According to HSE06 on r2SCAN geometries, a Zn atom (bonded to 4 O; to 5 O without the defect; 2.54 Å from the defect) at an O vacancy (charge +2; the missing O was bonded to 2 In and 2 Zn; nearest metals Zn at 2.1 Å, In at 2.3 Å, Zn at 2.5 Å, In at 3.0 Å and In at 3.6 Å) in amorphous InZnO_x (In/Zn = 1/1) (remark: such values missed their lab check; a learned potential made the glass; includes a lasting rearrangement of the glass) has a quadrupole coupling C_Q of ⁶⁷Zn of 18.8 MHz.

According to r²SCAN, the 42 Zn atoms in amorphous mixed oxide of indium, gallium and zinc in the atomic proportions 1:3:6 (undefected host, quenched structure no. 5) (remark: such values missed their lab check; a learned potential made the glass) has a mean size of the quadrupole coupling C_Q of ⁶⁷Zn (over all) of 20.5 MHz, a mean size of the quadrupole coupling C_Q of ⁶⁷Zn (over the 32 bonded to 4 O) of 20.2 MHz and a mean size of the quadrupole coupling C_Q of ⁶⁷Zn (over the 9 bonded to 5 O) of 16.9 MHz.

At the optB88-vdW//rev-vdW-DF2 level, the decomposition of N₂O* to NO* + N* on the (110) surface of molybdenum precovered with ethylbenzene at 1.7 molecules per square nanometer (1.75 nm² cell, PhEt: ethylbenzene) (remark: the same calculation in rev-vdW-DF2 missed its lab check on clean surfaces' barriers; it may split as it lands; the search may have missed a lower arrangement of the layer) shows an activation barrier from the adsorbed reactant of 0.49 eV.

At the HSE06 level, the Al_{Si}-Hᵢ complex in β-silicon nitride (M_tot = 0 μ_B at q = 0, M_tot = 1 μ_B at q = -1, metastable state at q = -1) (remark: one charge is never the lowest (negative U); such barriers missed their lab check, and real ones can be far lower) shows a classical capture barrier from the configuration-coordinate curves (hole capture at charge -1) of 2.14 eV.

According to ωB97M-V//ωB97X-D3(BJ), the gas-phase reaction Hf(MeCp)2(CH3)2 + SiH(NH2)3 → HfH(MeCp)2(CH3) + Si(CH3)(NH2)3 (second reactant: a molecular model of a hydride on nitride; surface modeled: silicon nitride) has a Eckart tunneling factor at the highest transition state (100 °C) of 1, a Eckart tunneling factor at the highest transition state (200 °C) of 1, a Eckart tunneling factor at the highest transition state (300 °C) of 1 and a Eckart tunneling factor at the highest transition state (400 °C) of 1.

According to harmonic transition-state theory on optB88-vdW//rev-vdW-DF2, the reaction C6H6* → cyclo[CCHCHCHCHCH]* + H* on Si/Ti-terminated Ti5Si3(0001) (remark: the same calculation in rev-vdW-DF2 missed its lab check on barriers; the program warned about an electronic state) has a log10 of the forward rate constant in s⁻¹ (200 °C) of 3.0, a log10 of the forward rate constant in s⁻¹ (300 °C) of 4.7, a log10 of the forward rate constant in s⁻¹ (400 °C) of 6.0, a log10 of the backward rate constant in s⁻¹ (300 °C, per site at unit coverages) of -2.3 and a log10 of the reaction probability per collision from the gas (300 °C) of 0.0.

At the r²SCAN level, an N dangling bond (back-bonded to two Si atoms) with added F near the Si₃N₄/Si(001) interface (0.4 angstroms inside the Si₃N₄ (amorphous) from interface 1) (remark: one site in one model; the defect moves or rebonds away from this site; the site was built around H, so may be tight; a lower structure may be missing; its depth differs with its charge; not checked against measurements) shows a binding energy (positive if bound) relative to interstitial F 4.5 Å into the amorphous Si3N4 (Fermi level at the VBM of Si) of -2.32 eV, a binding energy (positive if bound) relative to interstitial F 4.5 Å into the amorphous Si3N4 (Fermi level at mid-gap of Si) of -2.73 eV and a binding energy (positive if bound) relative to interstitial F 4.5 Å into the amorphous Si3N4 (Fermi level at the CBM of Si) of -3.49 eV.

According to r²SCAN, an O atom (bonded to 2 In and 2 Zn; 2.02 Å from the defect) at interstitial H (charge +1; as a hydroxyl; nearest metals Zn at 2.4 Å, Zn at 2.5 Å, Zn at 2.5 Å, Zn at 2.7 Å and In at 3.2 Å) in amorphous mixed oxide of indium, gallium and zinc in the atomic proportions 1:1:4 (remark: such values missed their lab check; a learned potential made the glass) has a quadrupole coupling C_Q of ¹⁷O of 2.82 MHz and a field-gradient asymmetry η of 0.83.